Calculated properties

compound & case & functional & remark & O 1s core-level binding energy (CLBE, from the surface's pre-adsorption vacuum level, aligned to one measured peak) [eV] & O 1s binding energy shift relative to the substrate peak [eV] \\
\hline
amorphous SiO2 with 4.1 Si-CH3 per nm² & O atom (in O2; bonded to O, and to Si of the surface) of reacted O3 (split into CH3O (with CH3 from the slab, with no bond to the surface) and O2 (on C and Si)), coverage 0.69 per nm² & HSE06 ΔSCF on r2SCAN+rVV10 geometries & its lab check passed, but had no case like this; one small patch, and a learned potential made the glass; other products may be lower & 538.18 & 0.90 \\